Task: estimate the r2SCAN result for the 10 O atoms (those within 4 Å of the defect) at an O vacancy (charge +2; the missing O was bonded to 1 In, 1 Ga and 1 Zn; nearest metals Zn at 1.9 Å, In at 2.2 Å, Ga at 2.5 Å, Ga at 3.2 Å and Ga at 3.3 Å) in low-density a-InGaZnO4 model with ρ = 4.75 g·cm⁻³ (remark: not checked against measurements; a learned potential made the glass; without the cell's charged background, about 0.2 eV higher per unit of positive charge).
Answer: average defect-induced change in the initial-state O 1s binding energy of the same atoms 0.52 eV